Q: What does MACE-MPA-0 (machine-learned potential) give for cubic Ti$_6$Ga$_2$O (Fm$\bar{3}$m)?
A: The lowest zone-center optical phonon frequency (negative if imaginary) is 100.1 cm^-1.

Task: estimate the MACE-MPA-0 (machine-learned potential) result for tetragonal TiV$_4$Pt$_5$ (P4/mmm).
Answer: lowest zone-center optical phonon frequency (negative if imaginary) 46.14 cm^-1

Q: What does DFT (PBEsol) give for tetragonal Sc$_3$Au$_2$Cu (P4/mmm)?
A: The lowest zone-center optical phonon frequency (negative if imaginary) is 57.74 cm^-1.

Task: estimate the MACE-MPA-0 (machine-learned potential) result for orthorhombic RuCo$_4$Ni (Amm2).
Answer: lowest zone-center optical phonon frequency (negative if imaginary) 112.7 cm^-1

Task: estimate the DFT (PBEsol) result for Fe6CoPd5 (Immm).
Answer: lowest zone-center optical phonon frequency (negative if imaginary) 93.35 cm^-1

Q: What does PET-MAD-S 1.6 (machine-learned potential) give for Al3BN2P2 (P3m1)?
A: The lowest zone-center optical phonon frequency (negative if imaginary) is 104.4 cm^-1.

Task: estimate the EAM (force field) result for Ti5WCo4 (P4/mmm).
Answer: lowest zone-center optical phonon frequency (negative if imaginary) 67.87 cm^-1

Task: estimate the MACE-MPA-0 (machine-learned potential) result for tetragonal Ca$_2$YAg (P4mm).
Answer: lowest zone-center optical phonon frequency (negative if imaginary) 81.02 cm^-1

Q: What does DFT (PBEsol) give for hexagonal ZrTiGe (P$\bar{6}$2m)?
A: The lowest zone-center optical phonon frequency (negative if imaginary) is 137.5 cm^-1.

Task: estimate the PET-OMat-S (machine-learned potential) result for tetragonal TiTa$_2$Si$_2$ (P4/mbm).
Answer: lowest zone-center optical phonon frequency (negative if imaginary) 96.99 cm^-1

Q: What does DFT (PBEsol) give for monoclinic Ti$_4$TaAl$_5$ (P2/m)?
A: The lowest zone-center optical phonon frequency (negative if imaginary) is 88.57 cm^-1.

Q: What does DFT (PBEsol) give for tetragonal Ca$_4$PdAg (P4/mcc)?
A: The lowest zone-center optical phonon frequency (negative if imaginary) is 33.89 cm^-1.